First-principles data

HSE06 predicts that tetragonal LiKMoO₄ (space group I4̄, no. 82) (cell parameters taken from LiAgMoO₄) has a calculated E_gap of 6.05 eV.

HSE06 gives orthorhombic LaNdIn₂O₂ (space group Imma, no. 74) a calculated E_gap of 0.00 eV.

DD-RSH-CAM predicts that monoclinic BeAt₂ (space group C2/c, no. 15) has a calculated E_gap of 4.95 eV.

DD-PBE0 gives tetragonal B₂AsP (space group P4̄m2, no. 115) a calculated E_gap of 1.63 eV.

HISS predicts that Be2SnSiAs4 (space group I-4) (+1.6% biaxial strain in the (110) plane, other dimensions held) has a calculated E_gap of 1.60 eV.

HSE06 predicts that cubic BaFeO₃ (+2.4% biaxial (111) strain at constant perpendicular cell length) has a calculated E_gap of 0.00 eV.

HSE06 predicts that hexagonal Sr₂Ag₂PAs (space group P6̄m2, no. 187) has a calculated E_gap of 0.57 eV.

r2SCAN gives monoclinic AlGa₃P₂Sb₂ (space group C2, no. 5) a calculated E_gap of 1.25 eV.

vdW-DF-cx predicts that tetragonal Mg₄IrCu (space group I422, no. 97) (at a pressure of 5 GPa) has a calculated E_gap of 0.00 eV.

optB88-vdW gives WPd2Ag (space group P4/mmm) a calculated E_gap of 0.00 eV.

HSE06 predicts that tetragonal V₂Mn (space group I4/mmm, no. 139) (-1.5% (110) biaxial strain) has a calculated E_gap of 0.00 eV.

HSE06 gives hexagonal Zn₄Pt₂GaSi (space group P6̄m2, no. 187) a calculated E_gap of 0.00 eV.

HSE06 gives tetragonal In₂GeTe (space group I4̄2d, no. 122) a calculated E_gap of 0.42 eV.

HSE06+D3(BJ) gives NbTiPtSe6 (space group P3m1) a calculated E_gap of 0.00 eV.

HSE06 predicts that rhombohedral RbInO₂ (space group R3̄m, no. 166) (+1.5% uniaxial deformation along [0001]) has a calculated E_gap of 3.56 eV.

HSE06 gives MoRu2Ni2 (space group I4mm) (+4.5% shear strain between [001] and [110]) a calculated E_gap of 0.00 eV.

r2SCAN predicts that orthorhombic AuInSSe (space group I2₁2₁2₁, no. 24) (remark: doubtful: this method may have relaxed the cell to another structure than the given one) has a calculated E_gap of 0.55 eV.

GW (G0W0@HSE06) gives trigonal BeZn₂Te₃ (space group P3m1, no. 156) a calculated E_gap of 3.05 eV.

LDA gives rhombohedral TiZr₅C₃ (space group R3, no. 146) a calculated E_gap of 0.00 eV.

HSE06+D3 predicts that orthorhombic SiH₃I (space group Pmn2₁, no. 31) (at a pressure of 4.5 GPa) has a calculated E_gap of 3.35 eV.

BEEF-vdW gives tetragonal Y₂IrIn (space group P4/mmm, no. 123) a calculated E_gap of 0.00 eV.

HISS+SOC gives tetragonal BaAlAgGe₂ (space group I4̄m2, no. 119) (cell parameters taken from BaMgAgGe₂) a calculated E_gap of 0.00 eV.

HSE06 gives orthorhombic InAl₄SbAs₄ (space group Imm2, no. 44) (+0.5% (001) biaxial strain) a calculated E_gap of 1.64 eV.

DD-RSH-CAM predicts that trigonal Ca₃SSe₂ (space group P3̄m1, no. 164) has a calculated E_gap of 3.62 eV.